Computed values

Calculations on the reaction O-[C3H9Si]* + WCl5 → O-WCl4* + [C3H9Si]Cl at a full inhibitor layer of (dimethylamino)trimethylsilane (bound by SiMe3(NMe2) + H* → SiC3H9* + C2H7N; 2.8 per nm²) on amorphous SiO₂ film surface with an areal OH density of 4.1/nm² (supercell area 1.45 nm², p_gas = 10 Pa) with transition-state theory on rev-vdW-DF2//r2SCAN+rVV10 (remark: not checked against measurements; one patch of a glass that a learned potential made; the slab has a lower form; with estimated vibrations) yield an Arrhenius activation energy for reaction from the adsorbed state (400 °C) of 1.89 eV, a log10 of the first-order rate constant for reaction of the adsorbed species, in s⁻¹, at 400 °C of -1.5, a log10(k_−1/s⁻¹) for the reverse step at 400 °C of 7.1 and a log10 of the reactive sticking probability at 400 °C of -15.9. With transition-state theory on rev-vdW-DF2//r2SCAN+rVV10, we obtain for the reaction N-H* + MoCp2H2 → N-MoH2(C5H5)* + CpH (MoCp2H2 = bis(cyclopentadienyl)dihydridomolybdenum) at a full inhibitor layer of acetylacetone (enol) (bound by Hacac + NH2* → C5H7O2* + NH3; 3.4 per nm²), less one molecule per cell, on amorphous Si₃N₄, surface groups: 4.3 NH₂/nm² + 4.3 NH/nm² (supercell area 1.16 nm², p_gas = 10 Pa) (remark: not checked against measurements; a spectator ligand has slipped on or left its metal; its edge-sharing tetrahedra may be unusually reactive; one patch of a glass that a learned potential made; the slab has a lower form; with estimated vibrations) an Arrhenius activation energy for reaction from the adsorbed state (250 °C) of 3.15 eV, a log10 of the first-order rate constant for reaction of the adsorbed species, in s⁻¹, at 250 °C of -18.8, a log10(k_−1/s⁻¹) for the reverse step at 250 °C of 12.2 and a log10 of the reactive sticking probability at 250 °C of -30.5. Calculations on the reaction HfCp(NMe2)3 → C11H22HfN3* + H* (by C-H scission; HfCp(NMe2)3 = (cyclopentadienyl)tris(dimethylamido)hafnium) at a full inhibitor layer of aniline (bound by aniline → C6H6N* + ½ H2; 2.0 per nm²), less one molecule per cell, on bare W(110) surface (supercell area 1.48 nm², p_gas = 10 Pa) with transition-state theory on r2SCAN+rVV10 (remark: not checked against measurements; an unconfirmed saddle; with estimated vibrations) yield an Arrhenius activation energy for reaction from the adsorbed state (250 °C) of 0.70 eV, a log10 of the attempt frequency for reaction from the adsorbed state in s⁻¹ at 250 °C of 13.1, a log10 of the first-order rate constant for reaction of the adsorbed species, in s⁻¹, at 250 °C of 6.3, a log10(k_−1/s⁻¹) for the reverse step at 250 °C of -10.5 and a log10 of the reactive sticking probability at 250 °C of 0.0. With transition-state theory on r2SCAN+rVV10, we obtain for the reaction acetone → C3H5O* + H* (by C-H scission) on bare Ru(0001) (1.01 nm² cell, gas at 10 Pa) (remark: this method missed its lab check on sticking probabilities) an Arrhenius activation energy for reaction from the adsorbed state (250 °C) of 0.20 eV, a log10 of the attempt frequency for reaction from the adsorbed state in s⁻¹ at 250 °C of 12.9, a log10 of the first-order rate constant for reaction of the adsorbed species, in s⁻¹, at 250 °C of 11.0, a log10(k_−1/s⁻¹) for the reverse step at 250 °C of 3.5 and a log10 of the reactive sticking probability at 250 °C of 0.0. With transition-state theory on optB88-vdW//r2SCAN+rVV10, we obtain for the reaction [C2H3O2]* + MoOCl4 → Cl* + [C2H3O2]MoOCl3* at a full inhibitor layer of acetic acid (bound by AcOH + OH* → C2H3O2* + H2O; 5.4 per nm²) on amorphous Al₂O₃ film surface with an areal OH density of 7.2/nm² (supercell area 1.11 nm², p_gas = 10 Pa) (remark: not checked against measurements; an unconfirmed saddle; one patch of a glass that a learned potential made; other bonds change too; the reference layer relaxed to a lower form; the slab has a lower form; with estimated vibrations) an Arrhenius activation energy for reaction from the adsorbed state (400 °C) of 2.09 eV, a log10 of the first-order rate constant for reaction of the adsorbed species, in s⁻¹, at 400 °C of -2.4, a log10(k_−1/s⁻¹) for the reverse step at 400 °C of 7.6 and a log10 of the site-normalised forward rate (s⁻¹) at 400 °C, reverse step neglected of -8.8.